Computed values

| formula | space group | method | remark | net magnetic moment [μB per atom] |
|---|---|---|---|---|
| calcium scandium hafnium oxide (Ca2Sc3HfO8) | Pmn21 | DFT (r2SCAN) | - | 0.0 |
| gallium aluminum telluride (Ga3AlTe4) | P3m1 | r2SCAN+rVV10 | - | 0.0 |
| zirconium tantalum oxide (ZrTa2O7) | Cm | DFT (r2SCAN) | - | 0.0 |
| Y11ScCo35GaB24 | Cm | DFT (r2SCAN) | the magnetic order is undecided | 0.0 |
| Hg10PbS8TcTe4 | P1 | r2SCAN+rVV10 | - | 0.0 |
| copper gold silicide (Cu11Au7Si2) | Cm | DFT (r2SCAN) | - | 0.0 |
| lithium chromium fluoride (Li4Cr5F30) | P-1 | r2SCAN+U+rVV10 | the magnetic order is undecided | 0.1 |
| barium lanthanum hafnium arsenide (BaLa26HfAs26) | Pm-3m | r2SCAN+rVV10 | - | 0.0 |
| cadmium zirconium oxide (CdZrO3) | R-3 | DFT (r2SCAN) | - | 0.0 |
| BNb11Si11Ta | Amm2 | DFT (r2SCAN) | - | 0.0 |
| BaTmCuS3 | P21/m | DFT (r2SCAN) | 4f moments left out | 0.0 |
| BaS2SeSi | Pnma | DFT (r2SCAN) | - | 0.0 |
| Hg3Zn3Se4S2 | P-421m | r2SCAN+rVV10 | - | 0.0 |
| AlCaCu7Ge3Mn4Se16 | P1 | hybrid DFT (HSE06) | - | 0.0 |
| As4CsPd4Rh4Zn2 | P4/mmm | r2SCAN+rVV10 | - | 0.0 |
| thorium oxide (ThO) | Fm-3m | DFT (r2SCAN) | - | 0.0 |
| CsMg4SbTe3 | P21 | optB86b-vdW | - | 0.0 |
| intermetallic ScMgIr2 | Fm-3m | DFT (r2SCAN) | - | 0.0 |
| Ag2WS4 | I-42m | HSE06+D3 | - | 0.0 |
| copper mercury cadmium oxide (CuHg8Cd7O16) | C2/m | hybrid DFT (HSE06) | the magnetic order is undecided | 0.0 |
| sodium cadmium sulfide (Na2Cd2S3) | R-3m | HSE06+D3 | - | 0.0 |
| C2Mo2NbO2 | P-3m1 | DFT (r2SCAN) | - | 0.0 |
| Zr3Ge2C2 | R-3m | DFT (PBEsol) | - | 0.0 |
| intermetallic Mn5Rh4Au4Sn | Cmmm | DFT (r2SCAN) | - | 0.0 |
| intermetallic Os2VAl | Fm-3m | DFT (r2SCAN) | - | 0.0 |
| cesium indium gallium fluoride (Cs2InGaF6) | R3 | r2SCAN+rVV10 | - | 0.0 |
| lutetium bismuth indium sulfide (Lu2Bi2In2S9) | P21/m | r2SCAN+rVV10 | - | 0.0 |
| hafnium tin oxide (Hf7SnO) | P3m1 | DFT (r2SCAN) | - | 0.0 |
| Ti2Ir3Al | C2/m | DFT (r2SCAN) | - | 0.0 |
| Ti3NbB4 | Amm2 | DFT (r2SCAN) | - | 0.0 |
| LiPtBi | P63/mmc | r2SCAN+rVV10 | - | 0.0 |
| Ni4Al5O | P-4m2 | DFT (r2SCAN) | - | 0.0 |